Calculated properties

We ran MS-B86bl on Nd2Ir3Pt (R-3m) and found that its net magnetic moment is 1.08 μB per atom.